Simulation summary

1. BaCu2As2 in I4/mmm, (101) surface, 11.8 Å film: DFT (PBEsol) mean density of states in a window of roughly ±0.2 eV centred on E_F 0.451 states/eV per atom
2. RuFe2Ni intermetallic in P4/mmm, tetragonal: DFT (PBE) mean density of states in a window of roughly ±0.2 eV centred on E_F 1.697 states/eV per atom, electron spin polarization in an energy window around E_F -24.12 %, VRH shear modulus G 41.75 GPa, Young's modulus E in the Hill approximation 114.1 GPa, elastic stiffness coefficient c11 199.9 GPa, elastic stiffness coefficient c12 186.6 GPa
3. Si4C in I-4m2, tetragonal, (100)-oriented surface, 7.0 Å film: r2SCAN meta-GGA mean density of states in a window of roughly ±0.2 eV centred on E_F 0.160 states/eV per atom
4. AuAg3 intermetallic in P63/mmc, hexagonal, (0001)-oriented surface, 7.0 Å film: RPBE (remark: doubtful) mean density of states in a window of roughly ±0.2 eV centred on E_F 0.504 states/eV per atom
5. WMoIn2As2 (tungsten molybdenum indium arsenide) in C2/m, monoclinic, (100)-oriented surface, 4.7 Å film: DFT (PBE) mean density of states in a window of roughly ±0.2 eV centred on E_F 1.083 states/eV per atom
6. Ni3In2Sb2 (nickel indium antimonide) in C2/m, monoclinic: WC mean density of states in a window of roughly ±0.2 eV centred on E_F 0.495 states/eV per atom
7. LuNi2B2C in I4/mmm, (100) surface, 3.4 Å film: DFT (PBEsol) mean density of states in a window of roughly ±0.2 eV centred on E_F 0.566 states/eV per atom
8. CdZnPF in P-6m2: revPBE mean density of states in a window of roughly ±0.2 eV centred on E_F 0.065 states/eV per atom
9. TaSn2S3Se3 in Cm, monoclinic: r2SCAN+D3(BJ)+SOC mean density of states in a window of roughly ±0.2 eV centred on E_F 0.200 states/eV per atom
10. Hf2CO in R-3m, rhombohedral, (10-10)-oriented surface, 4.7 Å film: DFT (PBE) mean density of states in a window of roughly ±0.2 eV centred on E_F 0.431 states/eV per atom
11. MnPBr in Pca21, orthorhombic, (100)-oriented surface, 8.8 Å film: DFT (PBE) (remark: not the ground state; doubtful) mean density of states in a window of roughly ±0.2 eV centred on E_F 0.253 states/eV per atom, electron spin polarization in an energy window around E_F -67.18 %
12. WMoSi4 in Cmmm, (100) surface, 6.8 Å film: r2SCAN meta-GGA mean density of states in a window of roughly ±0.2 eV centred on E_F 0.567 states/eV per atom